Calculated properties

With r2SCAN, we obtain for BaGeO2 (#2) a density of 5.48 g/cm³, an energy above competing phases of 75 meV/atom and a cohesive energy of 5.20 eV/atom.
With r2SCAN, we obtain for La3Ag3Al2 (#25) a density of 6.57 g/cm³, a cohesive energy of 3.81 eV/atom and a states at Fermi level of 0.602 per eV per atom.
Calculations on LuCuO3 (#12) with r²SCAN+U yield a density of 8.08 g/cm³, an energy above competing phases of 158 meV/atom and a states at Fermi level of 0.31 per eV per atom.
With r²SCAN+D4, we obtain for BiSe2 (#12) a density of 6.83 g/cm³ and an energy above competing phases of 36 meV/atom.
With r²SCAN+rVV10, we obtain for MgNi5As4 (#36) a density of 7.22 g/cm³, an energy above competing phases of 30 meV/atom, a cohesive energy of 4.22 eV/atom and a states at Fermi level of 0.38 per eV per atom.
Calculations on Mo3O4F4 (P3m1) with r²SCAN+rVV10 yield a density of 5.03 g/cm³, an energy above competing phases of 67 meV/atom and a cohesive energy of 5.33 eV/atom.
Calculations on SrAu2S2 (#141) with r2SCAN yield a density of 7.42 g/cm³ and a cohesive energy of 3.96 eV/atom.
Calculations on ordered Sr0.6Ca0.4O (#166) with r2SCAN yield a density of 4.45 g/cm³, an energy above competing phases of 27 meV/atom and a cohesive energy of 5.42 eV/atom.